DFT results

* CaHf(BO3)2 (space group R-3, rhombohedral): DFT-r2SCAN calculated E_P at the smallest direct gap 0.24 eV
* ZrMo3N4 (space group Pm-3m, cubic): DFT-r2SCAN solar absorptance of a flat surface 36 %, visible light transmittance of a film 10 nm thick 31 %, LSPR quality factor −ε′/ε″ (λ = 633 nm) 0.67, optical reflectance for 633 nm light 68 %, average interband ε_2 from 800 to 2500 nm 31.6, ⟨σ_abs⟩/V over the 700–1350 nm band for a small sphere in H₂O 4.3 μm² per μm³
* mu-Ta6Fe7: r2SCAN+rVV10 product of bulk resistivity and electron mean free path 20.8 10⁻¹⁶ Ω m², best-axis resistivity scaling figure of merit ρ_0 × λ 15.9 10⁻¹⁶ Ω m², ρλ figure of merit along the least favorable axis 53.9 10⁻¹⁶ Ω m², current spin polarisation (positive for majority spin) 0.00 %
* NbCoSi (space group Pnma, orthorhombic), (013) facet, no spin: DFT-r2SCAN E_surf 2.84 J/m2
* SrTi2Bi2O (space group P4/mmm, tetragonal): r2SCAN+rVV10 mass density 7.48 g/cm^3, decomposition energy (negative if stable) 28 meV/atom, energy of cohesion 4.66 eV atom⁻¹, density of states at the Fermi level 0.22 per eV per atom
* Ti4WC5 (space group C2/m, monoclinic): DFT-r2SCAN V/N 10.1 Å3/atom
* Zn2P2S6 (space group C2/m, monoclinic): ensemble Monte Carlo (on r2SCAN's valleys corrected by HSE06) percentage fall in electron velocity from its maximum on doubling the field 27 %, peak electron drift velocity 1.06 10⁷ cm/s, field strength at which the electron drift velocity rises to 90% of its maximum 79 kV/cm, electron mobility parallel to the electric field (Monte Carlo) 150 cm²/Vs, field E_p at the maximum of the electron velocity-field characteristic 110 kV/cm, average energy per electron in an electric field of 100 kV/cm 0.135 eV
* ilmenite-type ZnSiO3: DFT-r2SCAN net magnetic moment μ 0.00 μB per atom